DFT results

Calculations on anti-site disordering in Al-Zr compound Al3Zr in I4/mmm, no. 139 (D023 structure, long-range order parameter 0.74, where 1 is ordered and 0 random) with DFT (PBEsol) yield a closest Zr···Zr contact of 2.79 Å, a minimum Zr–Al nearest-neighbor distance of 2.73 Å and a closest Al···Al contact of 2.60 Å.
Calculations on a nitrogen-for-oxygen substitution in HfSiO4 in I41/amd, no. 141 (charge +2, spin 1/2, about C1 symmetry, nucleus: Si with 3 O at 1.59 to 1.60 Å and 1 N at 1.84 Å, 1.84 Å from the atom with the most spin) with PBEsol on HSE06 geometries (remark: a lower, rearranged state exists; the isotropic part lacks core polarization) yield an isotropic hyperfine interaction with the ²⁹Si nucleus of 19.4 MHz and an A_dip(²⁹Si) (A∥ = A_iso + 2A_dip) of 0.15 MHz.